DFT results

glassy InGaZnO<sub>4</sub>, O atom (bonded to 2 In and 1 Ga; 3.01 Å from the defect) at interstitial H (charge -1; as H on metal; nearest metals In at 1.8 Å, Zn at 2.0 Å, Ga at 2.9 Å, Ga at 3.0 Å and Ga at 3.2 Å) by HSE06 on r2SCAN geometries (remark: such values missed their lab check; a learned potential made the glass; usually not the lowest form at this charge; includes a lasting rearrangement of the glass) -> oxygen-17 quadrupolar coupling C_Q 5.83 MHz
amorphous In-Ga-Zn oxide (In:Ga:Zn = 2:1:1), O atom (bonded to 2 In and 1 Zn; to 3 In and 1 Zn without the defect; 2.98 Å from the defect) at interstitial H (charge +1; as a hydroxyl; nearest metals Ga at 2.5 Å, In at 2.6 Å, In at 2.6 Å, Zn at 2.8 Å and In at 2.9 Å) by LAK on r2SCAN geometries (remark: such values missed their lab check; a learned potential made the glass; the sign means little, as η is near 1) -> oxygen-17 quadrupolar coupling C_Q 2.32 MHz